Computed values

Q: What does r2SCAN+rVV10 give for Ti at an interstitial site in cubic Mg3CdTe4 (P-43m) (alloy with an ordered atomic arrangement) (remark: the spin is unsure; a lower state may be missing)?
A: The m_loc(Ti), q = +1, PAW-sphere projection is 2.04 Bohr magnetons and the m_loc(Ti), q = 0, PAW-sphere projection is 1.53 Bohr magnetons.